Calculations on LaPt3Sb [I4mm] with r²SCAN yield a single-crystal elastic constant C11 of 167 GPa, a single-crystal elastic constant C12 of 105 GPa, a single-crystal elastic constant C13 of 120 GPa, a single-crystal elastic constant C33 of 207 GPa, a single-crystal elastic constant C44 of 44.6 GPa and a single-crystal elastic constant C66 of 39.4 GPa. Calculations on HfP2S6 [P42/m] with r²SCAN yield a single-crystal elastic constant C11 of 46.8 GPa, a single-crystal elastic constant C12 of 1.9 GPa, a single-crystal elastic constant C13 of 14.9 GPa, a single-crystal elastic constant C33 of 98.9 GPa, a single-crystal elastic constant C44 of 13.9 GPa and a single-crystal elastic constant C66 of 5.6 GPa. Calculations on MgHfV2O6 [P1] with r²SCAN+U yield a single-crystal elastic constant C45 of 6.2 GPa, a single-crystal elastic constant C46 of 3.5 GPa and a single-crystal elastic constant C56 of -1.1 GPa. Calculations on ZrTi2Ga2 [P4/mbm] with r²SCAN yield a single-crystal elastic constant C11 of 219 GPa, a single-crystal elastic constant C12 of 60.1 GPa, a single-crystal elastic constant C13 of 81.8 GPa, a single-crystal elastic constant C33 of 146 GPa, a single-crystal elastic constant C44 of 91.4 GPa and a single-crystal elastic constant C66 of 69.8 GPa.